Calculated properties

With HSE06 on r2SCAN geometries, we obtain for an In atom (bonded to 6 O; 3.91 Å from the defect) at an O vacancy (charge +2; the missing O was bonded to 2 Ga and 1 Zn; nearest metals Ga at 1.8 Å, Zn at 1.9 Å, Ga at 2.7 Å, Ga at 2.7 Å and Ga at 3.4 Å) in amorphous In-Ga-Zn oxide (In:Ga:Zn = 2:1:1) (remark: such values missed their lab check, which had only other elements; a learned potential made the glass) a QCC C_Q for In-115 of -146 MHz.
With r2SCAN meta-GGA, we obtain for an In atom (bonded to 5 O; 3.65 Å from the defect) at interstitial H (charge -1; as a hydroxyl; nearest metals In at 2.7 Å, In at 2.7 Å, In at 2.7 Å, In at 2.8 Å and Ga at 3.1 Å) in In-Ga-Zn oxide (amorphous, 3:1:1 metal atomic ratio) (remark: such values missed their lab check, which had only other elements; a learned potential made the glass; metals trap two of the electrons, and in HSE06 such forms are almost never as stable as charge +1; includes a lasting rearrangement of the glass) a QCC C_Q for In-115 of 117 MHz and a quadrupole asymmetry parameter η of 0.67.
With HSE06 on r2SCAN geometries, we obtain for an In atom (bonded to 5 O at 2.08 to 2.40 Å) in amorphous In-Ga mixed oxide with a molar In-to-Ga ratio of 2:1 (quenched structure 6, no defects) (remark: such values missed their lab check, which had only other elements; a learned potential made the glass) a QCC C_Q for In-115 of -108 MHz.
Calculations on an In atom (bonded to 6 O; 3.52 Å from the defect) at an O vacancy holding one H (charge -1; as H on metal; the missing O was bonded to 3 Ga; nearest metals Ga at 2.0 Å, Ga at 2.2 Å, Ga at 2.2 Å, Ga at 3.4 Å and In at 3.5 Å) in amorphous In-Ga oxide (In:Ga = 1:5) with HSE06 on r2SCAN geometries (remark: such values missed their lab check, which had only other elements; a learned potential made the glass; it may ionize in a larger cell; metals trap two of the electrons, and in HSE06 such forms are almost never as stable as charge +1) yield a QCC C_Q for In-115 of 148 MHz.
Calculations on an In atom (bonded to 5 O; 3.51 Å from the defect) at an O vacancy holding one H (charge -1; as H on metal; the missing O was bonded to 2 In and 1 Ga; nearest metals Ga at 1.9 Å, In at 2.3 Å, In at 2.3 Å, In at 3.3 Å and In at 3.5 Å) in In-Ga-Zn oxide (amorphous, 3:2:1 metal atomic ratio) with r2SCAN meta-GGA (remark: such values missed their lab check, which had only other elements; a learned potential made the glass; it may ionize in a larger cell; metals trap two of the electrons, and in HSE06 such forms are almost never as stable as charge +1) yield a QCC C_Q for In-115 of 195 MHz and a quadrupole asymmetry parameter η of 0.54.
With LAK on r2SCAN geometries, we obtain for an In atom (with a share of the trapped electrons; neighbours O at 2.19, 2.22, 2.26 and 2.27 Å; nearest metal In at 2.85 Å; 2.15 Å from the defect) at an O vacancy (charge 0; the missing O was bonded to 3 In and 1 Zn; nearest metals In at 2.0 Å, In at 2.1 Å, In at 2.5 Å, Zn at 2.8 Å and In at 3.0 Å) in amorphous In-Zn mixed oxide with a molar In-to-Zn ratio of 2:1 (remark: such values missed their lab check, which had only other elements; a learned potential made the glass; it may ionize in a larger cell; the sign means little, as η is near 1) a QCC C_Q for In-115 of 108 MHz and a quadrupole asymmetry parameter η of 0.96.
Calculations on an In atom (bonded to 4 O at 2.04 to 2.12 Å) (the lower in coupling of 2 such) in amorphous In2O3 (defect-free, quenched sample 7) with r2SCAN meta-GGA (remark: such values missed their lab check, which had only other elements; a learned potential made the glass) yield a QCC C_Q for In-115 of 160 MHz and a quadrupole asymmetry parameter η of 0.81.
With r2SCAN meta-GGA, we obtain for an In atom (with a share of the trapped electrons; neighbours O at 2.10, 2.25, 2.25, 2.44 and 2.44 Å; nearest metal In at 2.78 Å; 3.85 Å from the defect) at interstitial H (charge -1; as a hydroxyl; nearest metals In at 2.7 Å, In at 2.7 Å, In at 2.9 Å, In at 3.3 Å and In at 3.3 Å) in amorphous In-Zn oxide (In:Zn = 5:1) (remark: such values missed their lab check, which had only other elements; a learned potential made the glass; metals trap two of the electrons, and in HSE06 such forms are almost never as stable as charge +1; includes a lasting rearrangement of the glass) a QCC C_Q for In-115 of -269 MHz and a quadrupole asymmetry parameter η of 0.49.
With HSE06 on r2SCAN geometries, we obtain for an In atom (bonded to 6 O at 2.16 to 2.28 Å) in amorphous In-Ga mixed oxide with a molar In-to-Ga ratio of 3:1 (quenched structure 5, no defects) (remark: such values missed their lab check, which had only other elements; a learned potential made the glass) a QCC C_Q for In-115 of 98 MHz.
With r2SCAN meta-GGA, we obtain for an In atom (bonded to 6 O; 2.82 Å from the defect) at interstitial H (charge +1; as a hydroxyl; nearest metals Zn at 2.4 Å, Ga at 2.5 Å, In at 2.6 Å, In at 2.8 Å and In at 2.9 Å) in In-Ga-Zn oxide (amorphous, 4:1:1 metal atomic ratio) (remark: such values missed their lab check, which had only other elements; a learned potential made the glass; the sign means little, as η is near 1) a QCC C_Q for In-115 of 144 MHz and a quadrupole asymmetry parameter η of 1.
Calculations on an In atom (bonded to 5 O at 2.11 to 2.26 Å) in amorphous In-Ga-Zn oxide (In:Ga:Zn = 10:1:1) (defect-free, quenched sample 5) with HSE06 on r2SCAN geometries (remark: such values missed their lab check, which had only other elements; a learned potential made the glass) yield a QCC C_Q for In-115 of 155 MHz.
Calculations on an In atom (bonded to 5 O; to 6 O without the defect; 3.12 Å from the defect) at interstitial H (charge -1; as a hydroxyl; nearest metals In at 2.5 Å, In at 2.6 Å, In at 2.6 Å, Ga at 2.7 Å and Zn at 3.0 Å) in In-Ga-Zn oxide (amorphous, 5:1:3 metal atomic ratio) with LAK on r2SCAN geometries (remark: such values missed their lab check, which had only other elements; a learned potential made the glass; it may ionize in a larger cell; metals trap two of the electrons, and in HSE06 such forms are almost never as stable as charge +1; the sign means little, as η is near 1) yield a QCC C_Q for In-115 of -194 MHz.